{"compound": "ordered Sc0.8Ga0.2N", "space_group": "R-3m, #166", "method": "DFT (r2SCAN)", "cell length a [angstrom]": 3.154, "lattice parameter c [angstrom]": 38.19, "ρ_calc [g/cm³]": 4.838, "avg. NN distance rNN [angstrom]": 2.215}
{"compound": "CdBi2PbO6", "space_group": "R3, #146", "method": "DFT (r2SCAN)", "cell length a [angstrom]": 5.971, "lattice parameter c [angstrom]": 14.84, "ρ_calc [g/cm³]": 9.062, "avg. NN distance rNN [angstrom]": 2.201}
{"compound": "HfSnO4", "space_group": "Cmmm, #65", "system": "-0.75% equibiaxial strain in (100)", "method": "DFT (r2SCAN)", "cell length a [angstrom]": 6.791, "lattice constant b [angstrom]": 6.768, "lattice parameter c [angstrom]": 3.174, "ρ_calc [g/cm³]": 8.225, "avg. NN distance rNN [angstrom]": 2.065, "shortest bond length from O to its first coordination sphere [angstrom]": 2.063}
{"compound": "ordered AlAs0.2Sb0.8", "space_group": "R3m, #160", "system": "[1-100] axis strained uniaxially by +3%", "method": "hybrid DFT (HSE06)", "cell length a [angstrom]": 4.383, "lattice parameter c [angstrom]": 52.35, "ρ_calc [g/cm³]": 4.064, "avg. NN distance rNN [angstrom]": 2.613, "shortest bond length from As to its first coordination sphere [angstrom]": 2.472, "longest As bond length in the first coordination shell [angstrom]": 2.633}